{"compound": "cubic MgGa2O4", "space_group": "P213", "method": "hybrid DFT (HSE06)", "HSE06 electron DOS mass [m_0]": 0.30, "HSE06 Fermi surface complexity factor for electrons": 1, "HSE06 conduction-band effective mass in the light-mass direction [m_0]": 0.30, "HSE06 electron effective mass along the heaviest direction [m_0]": 0.30, "minimum vertical separation between the two lowest conduction bands near the CBM (HSE06) [eV]": 2.85, "assured n-type complexity factor calculated with the HSE06 hybrid functional": 1}
{"compound": "monoclinic KV3O6(SeO3)2", "space_group": "Cm", "method": "DFT (r2SCAN)", "ΔHf [eV atom⁻¹]": -1.9}